We ran PBE0-D3(BJ) on gaseous InF3(OH2) and found that its dipole moment is 4.19 D, its HOMO eigenvalue is -10.47 eV, its calculated H-L gap is 8.10 eV, its vibrational zero-point energy is 79.6 kJ/mol, its S°_298 is 377 J/(mol K) and its harmonic vibrational frequency of the most intense IR band is 512 cm⁻¹. We ran PBE0-D3(BJ) on gaseous Sr(OiPr)2 and found that its dipole moment is 4.39 D, its HOMO eigenvalue is -6.27 eV, its calculated H-L gap is 4.90 eV, its vibrational zero-point energy is 507.6 kJ/mol, its S°_298 is 500 J/(mol K) and its harmonic vibrational frequency of the most intense IR band is 1208 cm⁻¹. When gaseous Al(MeCp)I2 is calculated with PBE0-D3(BJ), the electric dipole moment is 4.39 D, the energy of the highest occupied molecular orbital (HOMO) is -6.80 eV, the calculated H-L gap is 5.43 eV, the E$_{ZPE}$ is 299.8 kJ/mol and the absolute entropy at 298 K and standard pressure is 456 J/(mol K). When a free pair of neutral rubidium and molybdenum atoms (lowest electronic state located, positive if the negative end points away from Mo) is calculated with scalar-relativistic r2SCAN, the electric dipole moment at an internuclear distance of 0.8 Å is -0.39 D, the electric dipole moment at an internuclear distance of 0.9 Å is -0.42 D, the electric dipole moment at an internuclear distance of 1 Å is -0.92 D, the electric dipole moment at an internuclear distance of 1.1 Å is -0.40 D, the electric dipole moment at an internuclear distance of 1.2 Å is 0.08 D and the electric dipole moment at an internuclear distance of 1.3 Å is 0.13 D. When gaseous WCl3 is calculated with PBE0-D3(BJ), the electric dipole moment is 0.00 D, the energy of the highest occupied molecular orbital (HOMO) is -6.62 eV, the calculated H-L gap is 3.74 eV, the E$_{ZPE}$ is 9.0 kJ/mol and the absolute entropy at 298 K and standard pressure is 349 J/(mol K). We ran rev-vdW-DF2 on gaseous Os3(C5HF6N2)(CO)10H (C5HF6N2 has SMILES FC(F)(F)c1cc(C(F)(F)F)[n-]n1) (from the crystal with space group P21/c, 4 formula units per primitive cell) and found that its dipole moment is 0.79 D, its average length of the Os–C bonds is 1.925 Å, its average length of the Os–N bonds is 2.141 Å, its mean Os-Os bond length is 2.908 Å and its mean bridged Os-Os distance is 2.924 Å. We ran ωB97X-D3(BJ) on gaseous Al(OSiH2OSiH2CH3)(CH3CH(CH3)O)(CH3) and found that its dipole moment is 1.72 D. When gaseous RhH2(hfac)(CO)2 (hfac: hexafluoroacetylacetonate) is calculated with ωB97X-D3(BJ), the dipole moment is 2.70 D. We ran ωB97M-V without VV10//ωB97X-D3(BJ) on gaseous Zn(NiPr2) (name: (diisopropylamido)zinc) and found that its dipole moment is 0.19 D. We ran ωB97M-V without VV10//ωB97X-D3(BJ) on gaseous BiCl3 (name: bismuth trichloride) and found that its dipole moment is 3.83 D. We ran scalar-relativistic r2SCAN on an isolated pair of neutral Na and As atoms (lowest electronic state found, positive if the As end is positive) and found that its electric dipole moment at an internuclear distance of 1.1 Å is -5.02 D, its electric dipole moment at an internuclear distance of 1.2 Å is -5.11 D, its electric dipole moment at an internuclear distance of 1.3 Å is -5.15 D, its electric dipole moment at an internuclear distance of 1.4 Å is -5.17 D, its electric dipole moment at an internuclear distance of 1.5 Å is -5.20 D and its electric dipole moment at an internuclear distance of 1.6 Å is -4.47 D. We ran ωB97X-D3(BJ) on gaseous Nb(CH3O)Cl4 and found that its dipole moment is 4.35 D. We ran scalar-relativistic r2SCAN on a free pair of neutral helium and lanthanum atoms (lowest electronic state located, positive if the negative end points away from La) and found that its electric dipole moment at an internuclear distance of 2.4 Å is -0.73 D, its electric dipole moment at an internuclear distance of 2.6 Å is -0.80 D, its electric dipole moment at an internuclear distance of 2.8 Å is -0.78 D, its electric dipole moment at an internuclear distance of 3 Å is -0.71 D and its electric dipole moment at an internuclear distance of 3.25 Å is -0.59 D. We ran ωB97M-V without VV10//ωB97X-D3(BJ) on gaseous BMe2Cl (name: chlorodimethylborane) and found that its dipole moment is 1.59 D. We ran PBE0-D3(BJ) on gaseous Nb(NtBu)(OtBu)3 and found that its dipole moment is 1.40 D, its HOMO eigenvalue is -6.91 eV, its calculated H-L gap is 6.62 eV, its vibrational zero-point energy is 1323.0 kJ/mol, its S°_298 is 754 J/(mol K) and its harmonic vibrational frequency of the most intense IR band is 1023 cm⁻¹. When gaseous ZrCl3(StBu) is calculated with PBE0-D3(BJ), the dipole moment is 3.13 D, the HOMO eigenvalue is -7.60 eV, the calculated H-L gap is 4.96 eV, the vibrational zero-point energy is 334.2 kJ/mol, the S°_298 is 498 J/(mol K) and the harmonic vibrational frequency of the most intense IR band is 421 cm⁻¹. We ran PBE0-D3(BJ) on gaseous PdCl2(tmeda) (tmeda: tetramethylethylenediamine) and found that its dipole moment is 11.19 D, its HOMO eigenvalue is -6.46 eV, its calculated H-L gap is 4.81 eV, its vibrational zero-point energy is 606.0 kJ/mol, its S°_298 is 484 J/(mol K) and its harmonic vibrational frequency of the most intense IR band is 3018 cm⁻¹. We ran PBE0-D3(BJ) on gaseous ZnMe(acac) (acac: acetylacetonato) and found that its dipole moment is 3.01 D, its HOMO eigenvalue is -6.94 eV, its calculated H-L gap is 5.56 eV, its vibrational zero-point energy is 388.9 kJ/mol, its S°_298 is 451 J/(mol K) and its harmonic vibrational frequency of the most intense IR band is 1654 cm⁻¹. We ran ωB97M-V without VV10//ωB97X-D3(BJ) on gaseous IrClBr (name: bromochloroiridium) and found that its dipole moment is 0.42 D. We ran PBE0-D3(BJ) on gaseous SiH2(NHMe2) and found that its dipole moment is 5.30 D, its HOMO eigenvalue is -5.22 eV, its calculated H-L gap is 4.60 eV, its vibrational zero-point energy is 291.8 kJ/mol, its S°_298 is 322 J/(mol K) and its harmonic vibrational frequency of the most intense IR band is 1984 cm⁻¹. We ran ωB97M-V without VV10//ωB97X-D3(BJ) on gaseous WSCl (name: chlorosulfidotungsten) and found that its dipole moment is 1.39 D. We ran scalar-relativistic r2SCAN on a free pair of neutral barium and hafnium atoms (lowest electronic state located, positive if the negative end points away from Hf) and found that its electric dipole moment at an internuclear distance of 2.6 Å is -5.96 D. When a free pair of neutral silicon and palladium atoms (lowest electronic state located, positive if the negative end points away from Pd) is calculated with scalar-relativistic r2SCAN, the electric dipole moment at an internuclear distance of 1.8 Å is -0.05 D and the electric dipole moment at an internuclear distance of 2 Å is 0.04 D. When gaseous Cu4(hmds)2(C7H16N3)2 (C7H16N3 has SMILES CCN(CC)C(=[N-])N(C)C) (from the crystal with space group Pc, 2 formula units per primitive cell) is calculated with rev-vdW-DF2, the dipole moment is 0.12 D, the average length of the Cu–N bonds is 1.873 Å and the mean bridged Cu-Cu distance is 2.682 Å.